Within LDA, SnS (Cmcm) (on the lattice of ZnS) is found to have a N(E) within ~0.2 eV of EF of 0.401 states/eV per atom and an average Fermi velocity of 5.575 10⁵ m/s. As measured, unstrained MgSiO3 (enstatite, Pbca) has a band gap of 8.8 eV (300 K, normal-incidence specular reflectance). MgSiO3 (P21/c, no. 14) (+1% biaxial strain parallel to (100)) was studied in optB86b-vdW, where its calculated min. direct gap equals 4.915 eV.